compound & symmetry & case & functional & remark & classical activation energy for hole capture at charge 0, from the CC diagram [eV] & Marcus barrier height for hole trapping at the defect with charge 0 [eV] \\
\hline
monoclinic HfO$_2$ & No. 14 & Si-on-Hf substitution (Si$_\text{Hf}$), net spin 1 μB at charge +1 and 0 μB at charge 0 & hybrid DFT (HSE06) & the host also self-traps holes; from an extrapolated curve; such barriers missed their lab check, and real ones can be far lower & 0.06 & 0.09 \\